First-principles data

We ran HSE on the Ga–C complex (Ga_Al–C_Al) in α-Al2O3 (R-3c) (charge +3, spin 1, about C1 symmetry, nucleus: O with 4 Al at 1.89 to 2.05 Å, 4.49 Å from the atom with the most spin) and found that its isotropic ¹⁷O hyperfine coupling a is -17.3 MHz, its axial ¹⁷O hyperfine coupling b (A∥ = a + 2b) is -19.3 MHz, its quadrupole coupling eQVzz/h of ¹⁷O is -2.09 MHz, its field-gradient asymmetry η is 0.55, its net spin on the atom (in its Voronoi cell) is 0.225 electrons and its net s spin on the atom (in its PAW sphere) is 0.006 electrons.
We ran PBEsol on HSE06 geometries on the vacancy–Ta complex (V_O–Ta_Hf) in ordered Hf0.5Zr0.5O2 (Pc) (polar orthorhombic phase, Hf and Zr in alternate (001) planes, charge 0, spin 1/2, on the O site with 2 Hf and 2 Zr at a mean 2.19 Å, about C1 symmetry, nucleus: O with 2 Hf at 2.03 to 2.13 Å and 1 Zr at 2.16 Å, 3.5 Å from the atom with the most spin) and found that its isotropic ¹⁷O hyperfine coupling a is -2.83 MHz, its axial ¹⁷O hyperfine coupling b (A∥ = a + 2b) is -1.52 MHz, its quadrupole coupling eQVzz/h of ¹⁷O is 1.10 MHz and its net spin on the atom (in its Voronoi cell) is 0.017 electrons.
When Ti substituting for Hf (Ti_Hf) in HfSiO4 (I41/amd) (charge -1, spin 1/2, about D2d symmetry, nucleus: O with 1 Si at 1.61 Å, 1 Ti at 2.12 Å and 1 Hf at 2.20 Å, 2.12 Å from the atom with the most spin, mean of 4 alike) is calculated with HSE, the isotropic ¹⁷O hyperfine coupling a is 5.40 MHz, the axial ¹⁷O hyperfine coupling b (A∥ = a + 2b) is -1.68 MHz, the quadrupole coupling eQVzz/h of ¹⁷O is 3.02 MHz, the field-gradient asymmetry η is 0.88, the net spin on the atom (in its Voronoi cell) is 0.017 electrons and the net s spin on the atom (in its PAW sphere) is -0.001 electrons.
When N on O's site next to N on O's site in cubic Y2O3 (Ia-3) (charge +2, spin 1, about C2 symmetry, nucleus: O with 4 Y at 2.20 to 2.35 Å, 4.61 Å from the atom with the most spin, mean of 2 alike) is calculated with HSE, the isotropic ¹⁷O hyperfine coupling a is -1.03 MHz, the axial ¹⁷O hyperfine coupling b (A∥ = a + 2b) is -0.35 MHz, the quadrupole coupling eQVzz/h of ¹⁷O is -0.79 MHz, the field-gradient asymmetry η is 0.61, the net spin on the atom (in its Voronoi cell) is 0.004 electrons and the net p spin on the atom (in its PAW sphere) is 0.003 electrons.
We ran r²SCAN on HSE06 geometries on Hf on Mg's site in MgO (Fm-3m) (charge 0, spin 1, about C2h symmetry, nucleus: O with 5 Mg at 2.04 to 2.13 Å and 1 Hf at 2.19 Å, 2.19 Å from the atom with the most spin, mean of 2 alike) (remark: in a test radical the isotropic part was over 25% off the all-electron value) and found that its isotropic ¹⁷O hyperfine coupling a is -17.1 MHz and its axial ¹⁷O hyperfine coupling b (A∥ = a + 2b) is -3.41 MHz.
When F on O's site next to Y on Zr's site in ZrSiO4 (I41/amd) (charge +1, spin 1/2, about C1 symmetry, nucleus: O with 1 Si at 1.67 Å, 1 Zr at 2.20 Å and 1 Y at 2.62 Å, with the most spin) is calculated with r²SCAN on HSE06 geometries (remark: in a test radical the isotropic part was over 25% off the all-electron value), the isotropic ¹⁷O hyperfine coupling a is -64.6 MHz and the axial ¹⁷O hyperfine coupling b (A∥ = a + 2b) is -68.9 MHz.
When the O–N complex (O_N–N_O) in sinoite (Si2N2O) (charge +1, spin 1/2, about C1 symmetry, nucleus: O with 3 Si at 1.77 to 1.79 Å, part of the defect, 2.86 Å from the atom with the most spin) is calculated with r²SCAN on HSE06 geometries (remark: in a test radical the isotropic part was over 25% off the all-electron value), the isotropic ¹⁷O hyperfine coupling a is 3.54 MHz and the axial ¹⁷O hyperfine coupling b (A∥ = a + 2b) is -0.10 MHz.
When Os substituting for Ga (Os_Ga) in beta-Ga2O3 (charge +1, spin 1, on the Ga site with 6 O at a mean 2.00 Å, about Cs symmetry, nucleus: O with 2 Ga at 1.86 to 1.97 Å and 1 Os at 1.99 Å, 1.99 Å from the atom with the most spin, mean of 2 alike) is calculated with PBEsol on HSE06 geometries, the isotropic ¹⁷O hyperfine coupling a is -3.87 MHz, the axial ¹⁷O hyperfine coupling b (A∥ = a + 2b) is -7.80 MHz, the quadrupole coupling eQVzz/h of ¹⁷O is 4.43 MHz and the net spin on the atom (in its Voronoi cell) is 0.102 electrons.
We ran PBEsol on HSE06 geometries on the Sc–Ge complex (Sc_Zr–Ge_Zr) in m-ZrO2 (charge 0, spin 1/2, about C1 symmetry, nucleus: O with 1 Ge at 1.86 Å and 1 Zr at 2.17 Å, with the most spin) (remark: a lower, rearranged state exists) and found that its isotropic ¹⁷O hyperfine coupling a is -33.8 MHz, its axial ¹⁷O hyperfine coupling b (A∥ = a + 2b) is -75.9 MHz, its quadrupole coupling eQVzz/h of ¹⁷O is 8.17 MHz and its net spin on the atom (in its Voronoi cell) is 0.495 electrons.
When vanadium substituting for Ti in anatase TiO2 (charge 0, spin 1/2, about Cs symmetry, nucleus: O with 1 V at 1.77 Å and 2 Ti at 2.05 to 2.07 Å, 1.77 Å from the atom with the most spin) is calculated with HSE, the isotropic ¹⁷O hyperfine coupling a is 8.06 MHz, the axial ¹⁷O hyperfine coupling b (A∥ = a + 2b) is 1.79 MHz, the quadrupole coupling eQVzz/h of ¹⁷O is -1.66 MHz, the field-gradient asymmetry η is 0.14, the net spin on the atom (in its Voronoi cell) is -0.040 electrons and the net s spin on the atom (in its PAW sphere) is -0.001 electrons.
We ran PBEsol on HSE06 geometries on Ta substituting for Hf (Ta_Hf) in ferroelectric orthorhombic HfO2 (charge -1, spin 1, about C1 symmetry, nucleus: O with 2 Hf at 2.01 to 2.07 Å and 1 Ta at 2.18 Å, 2.18 Å from the atom with the most spin) (remark: the electron may be partly the host's own) and found that its isotropic ¹⁷O hyperfine coupling a is 0.31 MHz, its axial ¹⁷O hyperfine coupling b (A∥ = a + 2b) is 1.28 MHz, its quadrupole coupling eQVzz/h of ¹⁷O is 1.75 MHz and its net spin on the atom (in its Voronoi cell) is 0.071 electrons.
When vanadium substituting for Ge in rutile GeO2 (charge 0, spin 1/2, about D2h symmetry, nucleus: O with 3 Ge at 1.87 to 1.92 Å, 3.45 Å from the atom with the most spin, mean of 4 alike) is calculated with PBEsol on HSE06 geometries, the isotropic ¹⁷O hyperfine coupling a is -3.89 MHz, the axial ¹⁷O hyperfine coupling b (A∥ = a + 2b) is -0.65 MHz, the quadrupole coupling eQVzz/h of ¹⁷O is 7.78 MHz and the net spin on the atom (in its Voronoi cell) is 0.003 electrons.
We ran PBEsol on HSE06 geometries on Os substituting for Ti (Os_Ti) in tetragonal SrTiO3 (charge -1, spin 1/2, about C4h symmetry, nucleus: O with 2 Ti at 1.94 to 1.98 Å and 2 Sr at 2.67 to 2.70 Å, 4.26 Å from the atom with the most spin, mean of 4 alike) (remark: some of the distortion may be the host's own) and found that its isotropic ¹⁷O hyperfine coupling a is -0.28 MHz, its axial ¹⁷O hyperfine coupling b (A∥ = a + 2b) is -0.89 MHz, its quadrupole coupling eQVzz/h of ¹⁷O is -0.52 MHz and its net spin on the atom (in its Voronoi cell) is 0.006 electrons.
When the Sn–S complex (Sn_Si–S_O) in alpha-quartz SiO2 (charge +3, spin 1/2, about C1 symmetry, nucleus: O with 2 Si at 1.59 to 1.63 Å, 3.91 Å from the atom with the most spin) is calculated with HSE, the isotropic ¹⁷O hyperfine coupling a is -1.71 MHz, the axial ¹⁷O hyperfine coupling b (A∥ = a + 2b) is -0.80 MHz, the quadrupole coupling eQVzz/h of ¹⁷O is -5.46 MHz, the field-gradient asymmetry η is 0.18, the net spin on the atom (in its Voronoi cell) is 0.004 electrons and the net p spin on the atom (in its PAW sphere) is 0.003 electrons.
We ran r²SCAN on HSE06 geometries on the N–N complex (N_O–N_O) in InGaZnO4 (P2/m) (Ga and Zn ordered in rows, charge +1, spin 1/2, on the O site with 2 Ga and 2 Zn at a mean 1.99 Å and the O site with 2 Ga and 2 Zn at a mean 1.99 Å, about C2h symmetry, nucleus: O with 2 Ga at 1.88 to 2.16 Å and 2 Zn at 1.97 to 1.99 Å, 3.32 Å from the atom with the most spin, mean of 4 alike) (remark: in a test radical the isotropic part was over 25% off the all-electron value) and found that its isotropic ¹⁷O hyperfine coupling a is -3.49 MHz and its axial ¹⁷O hyperfine coupling b (A∥ = a + 2b) is -1.77 MHz.
When the O–Hf complex (O_i–Hf_La) in hexagonal La2O3 (charge +2, spin 1/2, about C1 symmetry, nucleus: O with 1 O at 1.44 Å, 1 Hf at 2.27 Å and 3 La at 2.46 to 3.14 Å, part of the defect, 4.08 Å from the atom with the most spin) is calculated with r²SCAN on HSE06 geometries (remark: in a test radical the isotropic part was over 25% off the all-electron value), the isotropic ¹⁷O hyperfine coupling a is -0.88 MHz and the axial ¹⁷O hyperfine coupling b (A∥ = a + 2b) is -1.45 MHz.